| formula | symmetry | system | method | remark | result |
|---|---|---|---|---|---|
| TiGaP | P-62m | - | LDA | doubtful: it includes the strain energy of another functional's geometry | ΔE_f -0.54 eV per atom |
| Y2Re4SiGeC2 | Amm2 | -2.4% isotropic strain within the (001) plane | r²SCAN | - | longest C–neighbour distance in the first coordination sphere 1.945 angstrom; ε_zz (z normal to the (001) plane) 2.296 % |
| Ti2V2Si3Ge | Pm | - | GGA-PBE | - | atomic volume 14.4 Å^3/atom |
| Sc2GaAlO6 | Cm | at the lattice parameters of In2GaAlO6 | r2SCAN+rVV10 | doubtful | hole conductivity effective mass (directional harmonic mean) 2.439 m_0 |
| NbZr2O6 | I4/mmm | +2.4% isotropic strain within the (110) plane | GGA-PBE | - | atomic volume 11.4 Å^3/atom |
| CdZnBr4 | - | sheet, on the lattice of CdZnCl4 | PBEsol+D3(BJ) | - | conduction band minimum below the vacuum level 3.02 eV |
| Bi2CoNiO6 | P4mm | - | GGA-PBE | doubtful: it includes the strain energy of another functional's geometry | ΔE_f -1.03 eV per atom |
| BaTi2SnO6 | P4/mmm | - | MACE-MPA-0+D3(BJ) (machine-learned potential) | without LO-TO splitting | highest phonon wavenumber at q = 0 (without LO–TO splitting) 713 cm^-1 |